{"formula": "Ru(CO)3* on O-precovered Ru(0001), 7.9 O nm⁻²", "case": "lateral cell area: 1.02 nm²", "xc": "optB88-vdW//rev-vdW-DF2", "remark": "the same calculation in rev-vdW-DF2 missed its lab check on clean surfaces", "formation energy (against Ru(s), CH4(g), H2O(g) and H2(g)) [eV]": 4.74, "change in adsorption energy from the clean surface (positive if weaker) [eV]": 1.30}
{"formula": "amorphous multicomponent oxide with In, Ga and Zn cations in a mole ratio of 3:1:1", "case": "O atom (bonded to 2 Ga and 1 Zn; 3.33 Å from the defect) at an O vacancy (charge +2; the missing O was bonded to 2 In and 1 Ga; nearest metals Ga at 1.9 Å, In at 2.2 Å, In at 2.2 Å, In at 3.4 Å and In at 3.8 Å)", "xc": "r²SCAN", "remark": "such values missed their lab check; a learned potential made the glass; includes a lasting rearrangement of the glass", "quadrupole coupling C_Q of ¹⁷O [MHz]": 4.24, "field-gradient asymmetry η": 0.82}
{"formula": "the aqueous equilibrium [Al(H2O)6]³⁺ + C3H6NO2⁻ ⇌ [Al(C3H7NO2)(OH)(H2O)4]²⁺ + H2O", "case": "ligand, in any protonation state: L-alaninate", "xc": "ωB97M-V/SMD//B3LYP-D4 with no outer waters", "remark": "this method missed its lab check; the method's mean absolute error on like measurements is 8.1 log units", "log10 of the binding constant at 25 °C": 19.3, "standard Gibbs energy of reaction at 25 °C [kJ/mol]": -110.0}
{"formula": "the gas-phase reaction SnCl2(NMe2)2 → SnCl2(NMe2) + NMe2", "xc": "CCSD(T)//PBE0-D3(BJ)", "remark": "not checked against measurements", "bond dissociation enthalpy at 298 K [kJ/mol]": 227.2}
{"formula": "a-SiO2 surface at a coverage of 4.1 OH/nm²", "case": "band of the O-H stretch of OH bonded to Si (one mode per cell) at the reacting site before the step O-H* + SiMe3(OEt) → O-SiMe3* + EtOH, A_cell = 1.5 nm²", "xc": "r²SCAN+rVV10", "remark": "such values missed their lab check in r2SCAN+rVV10; one small patch, and a learned potential made the glass", "harmonic wavenumber [cm-1]": 3831, "anharmonic wavenumber (Morse estimate) [cm-1]": 3645, "harmonic wavenumber with D in place of H [cm-1]": 2791}
{"formula": "amorphous Ga2O3 (a-Ga2O3)", "case": "O atom (bonded to 3 Ga; 3.90 Å from the defect) at interstitial H (charge -1; as H on metal; nearest metals Ga at 1.6 Å, Ga at 2.1 Å, Ga at 2.8 Å, Ga at 2.8 Å and Ga at 3.5 Å)", "xc": "HSE06 on r²SCAN geometries", "remark": "such values missed their lab check; a learned potential made the glass; usually not the lowest form at this charge", "quadrupole coupling C_Q of ¹⁷O [MHz]": 5.02}
{"formula": "Al2O3", "sg": "R-3c, no. 167", "case": "corundum prototype, [10-11] tensile test, uniaxial stress state", "xc": "HSE06 on r²SCAN geometries", "remark": "on a coarse k-mesh that may miss the band edges", "band gap (at r2SCAN's highest stress) [eV]": 6.61}
{"formula": "gas-phase dissociative electron attachment e⁻ + Mg(allyl)2 → Mg(allyl)⁻ + allyl", "xc": "r²SCAN-D4//ωB97X-D3(BJ)", "remark": "not checked against measurements", "thermochemical threshold energy at 0 K [eV]": 1.18}
{"formula": "elementary step CH2CHCH2* → CH2CHCH* + H* on the Si-terminated (111) surface of CoSi2 at a preadsorbed Si coverage of 16.1 nm⁻²", "case": "lateral cell area: 1.12 nm²", "xc": "r²SCAN+rVV10//rev-vdW-DF2", "remark": "the same calculation in rev-vdW-DF2 missed its lab check on clean surfaces' barriers; the clean surface was searched harder than the layer", "energy of the transition state less that on the clean surface, both relative to the gas [eV]": 0.16}
{"formula": "diamond cubic Si", "case": "substitutional Sb dopant, 1×10²⁰ cm⁻³ of defects in the +1 charge state, neglecting phonon-carrier scattering", "xc": "r²SCAN + T-matrix and Boltzmann transport", "remark": "this method missed its lab check on dopants that give free carriers", "lattice thermal conductivity at 300 K (free paths limited by boundaries to 20 nm) [W/(m K)]": 13.8, "lattice thermal conductivity at 300 K (free paths limited by boundaries to 100 nm) [W/(m K)]": 26.8, "lattice thermal conductivity at 300 K (free paths limited by boundaries to 1000 nm) [W/(m K)]": 40.9}
{"formula": "decomposition of surface-bound HCOOH to surface-bound HCOO and hydrogen adatom on W(110)", "xc": "harmonic transition-state theory on RPBE//rev-vdW-DF2", "log10 of the forward rate constant in s⁻¹ (200 °C)": 7.8, "log10 of the forward rate constant in s⁻¹ (300 °C)": 8.8, "log10 of the forward rate constant in s⁻¹ (400 °C)": 9.5, "log10 of the backward rate constant in s⁻¹ (300 °C, per site at unit coverages)": -0.9, "log10 of the reaction probability per collision from the gas (300 °C)": -2.6}
{"formula": "N DB with two Si back bonds and one Al back bond near the Si3N4/Al0.25Ga0.75N interfaces on the polar faces", "case": "1.1 Å into the amorphous Si3N4 from interface 1, the metal face, (0001), of Al0.25Ga0.75N against Si3N4, Fermi level at the VBM of Al0.25Ga0.75N, against H2 molecules", "xc": "r²SCAN", "remark": "one site in one model; not checked against measurements", "formation energy from the H-passivated site (charge -1) [eV]": 2.72}